Computed values

1. Ca1 Pt4 Si2 (space group P42/mnm), neutral silicon interstitial, 28-atom cell, from the pure elements: SevenNet-l3i5 (machine-learned potential) E_f 1.4 eV
2. C1 N3 Nb3 Ti1 (space group Pm-3m), neutral antisite niobium on the titanium sublattice, 32-atom cell, from the pure elements: GGA-PBEsol E_f 1.3 eV
3. In1 Mg5 Zn2 (space group Fmmm), neutral oxygen at an interstitial site, 32-atom cell, from the pure elements: HSE (remark: doubtful: it includes the strain energy of another functional's geometry) E_f -4.1 eV
4. PtAs (space group P-3m1), neutral As vacancy, 36-atom cell, As-rich: rev-vdW-DF2 (remark: doubtful: it includes the strain energy of another functional's geometry) E_f 1.7 eV